rock-salt SnTe(001), 12.5 Å film by rSCAN -> ionization potential 4.0 eV
cubic BAs(110), 6.7 Å film by PBE -> ionization potential 5.2 eV